DFT results

| compound | case | method | remark | result |
|---|---|---|---|---|
| bare TiN(100) | reaction RuCpEt(CO)2 → Ru(C5H5)Et(CO)* + CO* (RuCpEt(CO)2 = dicarbonyl(cyclopentadienyl)(ethyl)ruthenium) at a full inhibitor layer of bis(dimethylamino)dimethylsilane (bound by SiMe2(NMe2)2 → SiC4H12N* + C2H6N*; 1.1 per nm²), 1.78 nm² cell, gas at 10 Pa | transition-state theory on r2SCAN+rVV10 | not checked against measurements; from a constrained structure, not a true saddle; its electronic state is in doubt; the product can fall back, so it assumes a further step that takes 1 s; with estimated vibrations | base-10 logarithm of the per-site net rate in s⁻¹ at 150 °C, assuming no competing reactions -19.2; base-10 logarithm of the per-site net rate in s⁻¹ at 250 °C, assuming no competing reactions -18.7; base-10 logarithm of the per-site net rate in s⁻¹ at 350 °C, assuming no competing reactions -18.3 |
| model ruthenium native oxide, disordered RuO$_2$ on Ru(0001), OH density 3.8 per nm² | reaction O-H* + Ru(EtCp)2 → O-Ru(EtCp)* + EtCpH (Ru(EtCp)2 = bis(ethylcyclopentadienyl)ruthenium) at a full inhibitor layer of pyridine (bound by pyridine → pyridine*; 1.9 per nm²), less one molecule per cell,, lateral cell area: 1.57 nm² | r2SCAN+rVV10 | one patch of a glass that a learned potential made | H–C distance of the forming or breaking bond in the activated complex 1.27 Å; Ru–O distance of the forming or breaking bond in the activated complex 1.99 Å; O–H distance of the forming or breaking bond in the activated complex 1.32 Å; shortest of the 5 reacting Ru–C distances at the transition state 2.28 Å; longest of 5 reacting Ru–C distances in the TS geometry 3.69 Å |
| clean TiN(100) versus amorphous SiO$_2$ with a surface OH density of 4.1 per nm² | initial uptake of bis(1-dimethylamino-2-propoxo)copper with no inhibitor, precursor partial pressure 10 Pa | transition-state theory on optB88-vdW//r2SCAN+rVV10 (no better than guessing on published processes) | r2SCAN+rVV10 missed its lab check on sticking probabilities; first steps on ideal surfaces, not a film's selectivity; one patch of a glass that a learned potential made; the slab has a lower form; this approach missed its lab check on selectivity; uptake on TiN(100) may be too high | log₁₀ of the uptake-rate ratio of TiN(100) to SiO$_2$ at 150 °C 0.0; log₁₀ of the uptake-rate ratio of TiN(100) to SiO$_2$ at 250 °C 0.0; log₁₀ of the uptake-rate ratio of TiN(100) to SiO$_2$ at 350 °C 0.0 |
| methylated amorphous SiO2 (a model of SiOCH), with 2.8 Si-CH3 and 1.4 OH per nm² | bis(hexafluoroacetylacetonato)copper adsorbed on a full inhibitor layer of (dimethylamino)trimethylsilane (bound by SiMe3(NMe2) + H* → SiC3H9* + C2H7N; 0.7 per nm²), 1.45 nm² cell, gas at 10 Pa | transition-state theory on ωB97M-V//r2SCAN+rVV10 | not checked against measurements; crowded by its periodic images; one patch of a glass that a learned potential made; the slab may have a lower form; with estimated vibrations | log10 of the equilibrium fractional coverage by the intact molecule at 250 °C, ignoring reactions -5.1 |
| a-Si$_3$N$_4$ with 4.3 NH$_2$/nm² and 4.3 NH/nm² | reaction [C2H4S2]H* + Hf(NMe2)4 → [C2H4S2]Hf(NMe2)3* + HNMe2 (Hf(NMe2)4 = tetrakis(dimethylamido)hafnium) at a full inhibitor layer of 1,2-ethanedithiol (bound by ethanedithiol + NH2* → C2H5S2* + NH3; 3.4 per nm²), less one molecule per cell,, 1.16 nm² supercell, gas pressure 10 Pa | transition-state theory on rev-vdW-DF2//r2SCAN+rVV10 | not checked against measurements; its edge-sharing tetrahedra may be unusually reactive; one patch of a glass that a learned potential made; the reference layer relaxed to a lower form; the slab has a lower form; with estimated vibrations | base-10 logarithm of the per-site net rate in s⁻¹ at 150 °C, assuming no competing reactions 2.8; base-10 logarithm of the per-site net rate in s⁻¹ at 250 °C, assuming no competing reactions 1.6; base-10 logarithm of the per-site net rate in s⁻¹ at 350 °C, assuming no competing reactions 0.8 |
| hydroxylated m-ZrO$_2$(-111), bridging OH coverage 4.5 nm⁻² | reaction O-H* + Ru(cymene)(chd) → O-Ru(chd)(cymene·H)* (Ru(cymene)(chd) = (1,3-cyclohexadiene)(p-cymene)ruthenium), 1.33 nm² supercell, gas pressure 10 Pa | transition-state theory on HSE06-D3(BJ)//r2SCAN+rVV10 | r2SCAN+rVV10 missed its lab check on sticking probabilities; a lower path may exist; with estimated vibrations | log10 k$_{fwd}$ (k$_{fwd}$ in s⁻¹, adsorbed reactant) at 250 °C -4.4 |
| OH-terminated amorphous HfO$_2$ (6.7 OH nm⁻²) | (cyclopentadienyl)tris(dimethylamido)hafnium adsorbed on a full inhibitor layer of trimethoxy(phenyl)silane (bound by SiPh(OMe)3 + H* → SiC8H11O2* + CH4O; 2.5 per nm²), lateral cell area: 1.19 nm² | transition-state theory on r2SCAN+rVV10 | not checked against measurements; one patch of a glass that a learned potential made; with estimated vibrations | Arrhenius desorption activation energy of the intact molecule at 250 °C 0.68 eV; log10 of the attempt frequency for molecular desorption in s⁻¹ at 250 °C 19.1; log10 k$_{des}$ (k$_{des}$ in s⁻¹) for desorption of the intact molecule at 150 °C 11.0; log10 k$_{des}$ (k$_{des}$ in s⁻¹) for desorption of the intact molecule at 250 °C 12.6 |
| clean platinum (111) surface | reaction MoCl5 → MoCl4* + Cl* at a full inhibitor layer of pyridine (bound by pyridine → C5H4N* + ½ H2; 4.2 per nm²), lateral cell area: 1.67 nm² | r2SCAN+rVV10 | - | Mo–Cl distance of the forming or breaking bond in the activated complex 3.34 Å; Cl–Pt distance of the forming or breaking bond in the activated complex 3.70 Å |
| wurtzite CoO(0001) with 5.7 bridging OH per nm² (a model of cobalt's native oxide) | tetrakis(dimethylamido)hafnium adsorbed on a full inhibitor layer of ethanol (bound by EtOH + OH* → C2H5O* + H2O; 5.7 per nm²), less one molecule per cell,, 1.40 nm² cell, gas at 10 Pa | transition-state theory on optB88-vdW//r2SCAN+rVV10 | not checked against measurements; this method nearly closes the oxide's gap; with estimated vibrations | log10 of the equilibrium fractional coverage by the intact molecule at 250 °C, ignoring reactions -7.9 |
| OH-terminated amorphous Al$_2$O$_3$ (7.2 OH nm⁻²) | reaction C6H12BO3* + H* → C6H13BO3 at a full inhibitor layer of pinacolborane (bound by HBpin + H* → BC6H12O2* + H2; 2.7 per nm²), lateral cell area: 1.11 nm² | transition-state theory on optB88-vdW//r2SCAN+rVV10 | r2SCAN+rVV10 missed its lab check on layers' densities and losses; one patch of a glass that a learned potential made; the slab has a lower form | base-10 logarithm of the per-site net rate in s⁻¹ at 150 °C, assuming no competing reactions 0.8; base-10 logarithm of the per-site net rate in s⁻¹ at 250 °C, assuming no competing reactions 4.3; base-10 logarithm of the per-site net rate in s⁻¹ at 350 °C, assuming no competing reactions 6.6; base-10 logarithm of the per-site net rate in s⁻¹ at 450 °C, assuming no competing reactions 8.2 |
| Si$_{0.5}$Ge$_{0.5}$(100) whose mixed Si-Ge dimers bear OH on Si and H on Ge, on alternating sides of the row | reaction O-H* + MoF6 → O-MoF5* + HF, lateral cell area: 1.22 nm² | r2SCAN+rVV10 | this method missed its lab check on barriers; an electron probably moves on adsorption; one random arrangement of the alloy | activation energy from the adsorbed state 0.57 eV |
| clean iridium (111) surface | bis(ethylcyclopentadienyl)ruthenium adsorbed on a full inhibitor layer of aniline (bound by aniline → aniline*; 1.3 per nm²), lateral cell area: 1.59 nm² | transition-state theory on rev-vdW-DF2//r2SCAN+rVV10 | not checked against measurements; with estimated vibrations | Arrhenius desorption activation energy of the intact molecule at 250 °C 1.01 eV; log10 k$_{des}$ (k$_{des}$ in s⁻¹) for desorption of the intact molecule at 150 °C 6.2; log10 k$_{des}$ (k$_{des}$ in s⁻¹) for desorption of the intact molecule at 250 °C 8.5; log10 k$_{des}$ (k$_{des}$ in s⁻¹) for desorption of the intact molecule at 350 °C 10.1 |